r²SCAN run on PtPdAg14 in Amm2, orthorhombic, neutral antisite platinum on the silver sublattice (Pt_Ag) (site 5 of 7), relative to the pure elements, supercell of 32 atoms finished: formation energy = -0.02 eV
PBEsol run on Sc5In3N8 in Fmm2, orthorhombic, neutral vacant scandium site (Va_Sc) (site 4 of 4), relative to the pure elements, supercell of 32 atoms (remark: doubtful) finished: formation energy = 9.24 eV
PBEsol+D3(BJ) run on CdZn3S3Se in P3m1, trigonal, neutral antisite cadmium on the zinc sublattice (Cd_Zn) (next to 1 S and 3 Se), relative to the pure elements, supercell of 32 atoms (remark: doubtful: it includes the strain energy of another functional's geometry) finished: formation energy = 0.34 eV
r2SCAN+rVV10 run on WMo2Se2Te4 in P-6m2, hexagonal, neutral vacant molybdenum site (Va_Mo), relative to the pure elements, supercell of 36 atoms finished: formation energy = 3.25 eV
PET-OMat-S (machine-learned potential) run on Ti5Co6Cu in C2/m, monoclinic, neutral vacant titanium site (Va_Ti) (site 1 of 3), relative to the pure elements, supercell of 24 atoms finished: formation energy = 2.56 eV
PBEsol run on MgHgZnS3 in P3m1, trigonal, neutral native magnesium interstitial (Mg_i), relative to the pure elements, supercell of 48 atoms finished: formation energy = 0.11 eV
r²SCAN run on Mg6Ag5Sn in C2/m, monoclinic, neutral vacant magnesium site (Va_Mg) (14-fold site), relative to the pure elements, supercell of 24 atoms finished: formation energy = 1.15 eV
optPBE-vdW run on YPd3Al2 in P63/mmc, neutral Pd vacancy (4-fold site), 36-atom cell, from the pure elements (remark: doubtful: it includes the strain energy of another functional's geometry) finished: formation energy = 2.05 eV
MS0 run on Hf3C2Sb in P63/mmc, hexagonal, neutral native hafnium interstitial (Hf_i), relative to the pure elements, supercell of 36 atoms (remark: doubtful: it includes the strain energy of another functional's geometry) finished: formation energy = 4.25 eV
LDA run on Cs4HCl2Br in P2/m, neutral Cl vacancy (site 2 of 2), 32-atom cell, from the pure elements (remark: doubtful: it includes the strain energy of another functional's geometry) finished: formation energy = 4.61 eV
HSE06 run on Ir3Rh in C2/m, neutral Ir vacancy (site 2 of 3), 32-atom cell, Ir-rich (remark: doubtful: it includes the strain energy of another functional's geometry) finished: formation energy = 2.02 eV
PBEsol run on Mg12In3Bi in P4/mmm, neutral C interstitial, 32-atom cell, from the pure elements (remark: doubtful) finished: formation energy = 0.63 eV
r2SCAN+D3(BJ)-ATM+SOC run on TaMo3 in P4/mmm, neutral Ta-on-Mo antisite (next to 8 Mo), 32-atom cell, Ta-rich (remark: doubtful: it includes the strain energy of another functional's geometry) finished: formation energy = -0.58 eV
r²SCAN run on Fe3Sn7 in Im-3m, cubic, neutral carbon at an interstitial site (C_i), Sn-rich case, periodic cell with 40 atoms finished: formation energy = 2.33 eV
PET-MAD-S 1.6 (machine-learned potential) run on Ba2Al4Si3Ge in P-4m2, neutral Al vacancy (site 1 of 3), 30-atom cell, from the pure elements finished: formation energy = -0.17 eV
SevenNet-0 (machine-learned potential) run on MoPt2Si3 in Pmc21, orthorhombic, neutral antisite platinum on the silicon sublattice (Pt_Si) (next to 2 Mo, 4 Pt and 2 Si), relative to the pure elements, supercell of 24 atoms finished: formation energy = 0.32 eV